Calculated properties

Task: estimate the ωB97M-V/C-PCM//B3LYP-D4 result for the aqueous cleavage of the In-As bond of In(OH)2(H2O)-AsH2 (a cluster model of InAs) by H2SO4 (3 further explicit waters, etchant at 1 mol/L, its parts already together, a path on which the metal first binds the new group) (remark: this method missed its lab check; the metal has fewer neighbors than in many solids, so may react far more easily than its film; the metal may hold too few waters; ωB97M-V's barriers on metals are below measured ones).
Answer: Gibbs free energy of activation ΔG‡ at 25 °C for the greatest climb from the reactants or any previously reached minimum 108.1 kJ/mol and lg(k/s⁻¹) per bond from Eyring theory at 25 °C and c(preassociated etchant) = 1 mol/L -6.1

Task: estimate the HSE06 on r²SCAN geometries result for an O atom (neighbours Ga at 1.86 Å (which has 3 O), Zn at 2.01 Å (4 O), Zn at 2.02 Å (4 O), Zn at 2.05 Å (4 O); 3.18 Å from the defect) at an O vacancy (charge +1; the missing O was bonded to 3 Ga; nearest metals Ga at 1.6 Å, Ga at 1.9 Å, Ga at 2.4 Å, Zn at 3.5 Å and Zn at 3.7 Å) in amorphous Ga-Zn oxide (Ga:Zn = 1:2) (remark: not checked against measurements; a learned potential made the glass; this form is never the stable one in HSE06).
Answer: ¹⁷O isotropic hfcc -46.5 MHz, ¹⁷O hyperfine tensor eigenvalue closest to zero -30.5 MHz, oxygen-17 principal hyperfine parameter A of intermediate magnitude -30.5 MHz and principal ¹⁷O HFCC (largest in magnitude) -78.4 MHz

Q: What does ωB97M-V//PBE0-D3(BJ) give for the gas-phase reaction SiH2(NEt2)2 → SiH2(NEt2) + NEt2 (remark: not checked against measurements)?
A: The bond dissociation energy at 298 K (as an enthalpy) is 388.8 kJ/mol, the ΔG_rxn at 298 K and 1 bar is 328 kJ/mol, the ΔG_rxn at 500 K and 1 bar is 284 kJ/mol and the ΔG_rxn at 700 K and 1 bar is 240 kJ/mol.

Task: estimate the LAK on r²SCAN geometries result for a Zn atom (bonded to 4 O at 1.94 to 2.16 Å) in low-density amorphous structure of InGaZnO4 at 5.53 grams per cubic centimetre (melt-quench model no. 4, without defects) (remark: such values missed their lab check; a learned potential made the glass).
Answer: ⁶⁷Zn quadrupole coupling constant (C_Q) -22.3 MHz